Simulation summary

We ran hybrid DFT (HSE06) on the complex formed by a substitutional titanium impurity at the zirconium site and interstitial oxygen in monoclinic zirconium oxide (charge -1, spin 1/2, about C1 symmetry, nucleus: Ti with 7 O at 1.84 to 2.61 Å, part of the defect, 3.64 Å from the atom with the most spin) (remark: not checked against measurements; this charge is never the stable one; the sign means little, as η is near 1) and found that its ⁴⁷Ti QCC is -26.1 MHz and its EFG asymmetry parameter η is 0.96.
We ran hybrid DFT (HSE06) on the complex formed by a substitutional aluminum impurity at the silicon site and a substitutional titanium impurity at the silicon site in beta-trisilicon tetranitride (charge 0, spin 1/2, about C1 symmetry, nucleus: Ti with 4 N at 1.83 to 1.89 Å, part of the defect, 4.48 Å from the atom with the most spin) (remark: not checked against measurements) and found that its ⁴⁷Ti QCC is -22.3 MHz and its EFG asymmetry parameter η is 0.86.
When a substitutional vanadium impurity at the titanium site in anatase (titania) (charge +2, spin 1/2, about C1 symmetry, nucleus: Ti with 6 O at 1.88 to 2.23 Å, 2.23 Å from the atom with the most spin) is calculated with r²SCAN on HSE06 geometries (remark: not checked against measurements; a lower, rearranged state exists; the sign means little, as η is near 1), the ⁴⁷Ti QCC is 23.1 MHz.
We ran hybrid DFT (HSE06) on a substitutional titanium impurity at the yttrium site in cubic yttrium(III) oxide [Ia-3, #206] (charge +2, spin 1/2, on the Y site with 6 O at a mean 2.28 Å, about C1 symmetry, nucleus: Ti with 5 O at 1.85 to 2.13 Å, part of the defect, 2.93 Å from the atom with the most spin) (remark: not checked against measurements) and found that its ⁴⁷Ti QCC is 18.5 MHz and its EFG asymmetry parameter η is 0.78.